Calculated properties

PBEsol predicts that ZnCdTe₂ (P-4m2) has a bulk modulus B_0 of 46 GPa.

PET-OMAD-S (machine-learned potential) gives hcp zirconium (at a pressure of 4.5 GPa) a bulk modulus B_0 of 102 GPa. As measured, Zr (P63/mmc) at ambient pressure has a bulk modulus of 94.5 GPa (adiabatic, ultrasonics).

PBEsol predicts that barium hydride nitride (R-3m) has a bulk modulus B_0 of 37 GPa.

PBEsol predicts that Ta₂VMoC₂ (P3m1) has a bulk modulus B_0 of 262 GPa.

PET-OMat-S (machine-learned potential) predicts that Ti₂ScN (P6₃/mmc) has a bulk modulus B_0 of 107 GPa.

PET-OMAD-S (machine-learned potential) predicts that cadmium monosulfide (Cmc2₁) has a bulk modulus B_0 of 60 GPa. In experiments on CdS (P63mc), the bulk modulus is 62 GPa.

PBEsol gives zinc blende cadmium(II) selenide (F-43m) a bulk modulus B_0 of 52 GPa. In the lab, CdSe (P63mc) shows a bulk modulus of 53 GPa.

PBEsol predicts that gallium monoarsenide (at a pressure of 4 GPa) has a bulk modulus B_0 of 87 GPa. Measurements on GaAs (zincblende, F-43m) at ambient pressure find a bulk modulus of 75.3 GPa.

PBEsol predicts that NaLi₂P (Fm-3m) has a bulk modulus B_0 of 41 GPa.

PBEsol gives Ti₃HfCN₃ (P4mm) a bulk modulus B_0 of 275 GPa.

SevenNet-0 (machine-learned potential) gives LiO3Br (R3m) a bulk modulus B_0 of 17 GPa.

PBEsol gives Zn₂STe (P3m1) (ε_biax = +2% in the (0001) plane) a bulk modulus B_0 of 53 GPa.

PBEsol gives ZrV₂B₆ (R-3m) a bulk modulus B_0 of 271 GPa.

PBEsol gives half-Heusler NbRuSb a bulk modulus B_0 of 186 GPa.

SevenNet-l3i5 (machine-learned potential) gives TaIrCo2 (P4/mmm) a bulk modulus B_0 of 239 GPa.

PBEsol predicts that YScGaN3 (P3m1) has a bulk modulus B_0 of 196 GPa.